Computed values

## B2 RuV (Pm-3m)
DFT (PBE) results
bulk modulus B: 251 GPa

## Ag6SnBi (Pmm2)
PET-MAD-S 1.6 (machine-learned potential) results
bulk modulus B: 84 GPa

## antiperovskite Fe3GaC
DFT (PBEsol) results
remark: doubtful
bulk modulus B: 250 GPa

## BaCd2Sb2 (P-3m1), on the lattice of BaCd2As2
DFT (PBE) results
bulk modulus B: 72 GPa

## CrHg6 (Fm-3m)
PET-OMat-S (machine-learned potential) results
bulk modulus B: 25 GPa

## ordered GaP0.5As0.5 (P3m1), at the lattice parameters of Al2PAs
GFN1-xTB (tight binding) results
bulk modulus B: 92 GPa

## cubic ZrO2 (Fm-3m)
r2SCAN meta-GGA results
bulk modulus B: 257 GPa
measured: ZrO2 (cubic, Fm-3m): bulk modulus 239 GPa (film, nanostructure, nanocrystalline, 5-10 nm grains, stabilizer-free, derived from indentation, nanoindentation)

## cubic CsSnBr3 (Pm-3m)
DFT-LDA results
bulk modulus B: 30 GPa

## YIn2N3 (P-3m1)
PET-OMat-S (machine-learned potential) results
bulk modulus B: 160 GPa

## Mg3PAs (Pmm2)
r2SCAN meta-GGA results
bulk modulus B: 54 GPa

## CoPd2Ni (P2/m)
EAM (force field) results
bulk modulus B: 173 GPa

## Pd3Co3Si2 (Pmmm)
SevenNet-l3i5 (machine-learned potential) results
bulk modulus B: 184 GPa

## ReO3-type tungsten trioxide
BLYP results
bulk modulus B: 225 GPa
measured: WO3 (P21/c): bulk modulus 27 GPa

## δ-tantalum nitride
r2SCAN meta-GGA results
bulk modulus B: 352 GPa
measured: TaN (phase not stated): bulk modulus 288 GPa

## Ba2Mn2As2O (P6_3/mmc)
DFT (PBEsol) results
remark: not the ground state
bulk modulus B: 55 GPa

## moissanite-6H (silicon carbide)
DFT (PBE) results
bulk modulus B: 213 GPa
measured: bulk modulus 230.2 GPa (6H, pressure derivative fixed at 4, XRD)